First-principles data

Q: What does r2SCAN meta-GGA give for an O atom (bonded to 3 In; 3.74 Å from the defect) at interstitial H (charge +1; as a hydroxyl; nearest metals In at 2.6 Å, In at 2.7 Å, In at 2.9 Å, In at 3.0 Å and In at 3.2 Å) in a-In-Zn-O (cation ratio In:Zn = 5:1) (remark: such values missed their lab check; a learned potential made the glass)?
A: The electric quadrupole coupling constant C_Q of the O-17 nucleus is 4.57 MHz and the EFG tensor asymmetry is 0.78.